Computed values

Task: estimate the r2SCAN result for the Cl–B complex (Cl_C–B_C) in 4H-silicon carbide (P63mc) (4H polytype, charge -2, C1 symmetry).
Answer: ⟨d(B–Si)⟩ over 4 Si neighbors of the defect B 1.898 Å and net spin magnetic moment 0 μB